Computed values

compound & space group & measured & method & result \\
\hline
CaPtGe & Pnma & - & r²SCAN & heat of formation -0.98 eV/atom \\
(0001)-oriented Ag$_{2}$BiTaO$_{6}$ surface & R$\bar{3}$ & - & r2SCAN+rVV10 & surface formation energy 0.90 J m⁻² \\
YPt3S4 & Pm-3n & - & r2SCAN+rVV10 & average volume per atom 18.2 A^3/atom \\
terbium dialuminide (TbAl$_{2}$) & Fd$\bar{3}$m & density = 5.807 g/cm³ (X-ray density) & r²SCAN & density ρ 5.84 g cm⁻³; E$_{compound}$ − E$_{competing}$ phases -91 meV atom⁻¹; DOS at E$_{F}$ 0.73 per eV per atom \\
Pt/Re/Ru(0001) slab at T = 200 °C with an applied strain of −1.5% & - & - & VASP (RPBE) & d-band center -2.80 eV; minimum exchange energy with the second layer 0.93 eV; C–O stretching frequency of atop CO 2069 cm-1; desorption temperature T$_{des}$ 262 K \\
AlSb:Be ([Be] = 10^19.5 cm⁻³, growth temperature 900 °C, anion share 1) & - & - & VASP (PBEsol with hybrid band edges) & base-10 logarithm of the hole concentration per cm³ 19.47; μ − μ$_{sat}$ -0.0570 eV \\
Be$_{3}$HCO$_{3}$(OH) & Pm & - & DD-r2SCANH & difference between the lowest direct and fundamental band gaps (E$_{dir}$ − E$_{g}$) in DD-r2SCANH 0.00 eV \\
Ir$_{3}$Zn/Ir(111) slab strained by +2% and held at 200 °C & - & - & VASP (RPBE) & d-band center -1.75 eV; minimum exchange energy with the second layer -0.43 eV; adsorption energy of CO -1.86 eV; M-CO stretch of top-site CO 507 cm-1; C–O stretching frequency of atop CO 2037 cm-1 \\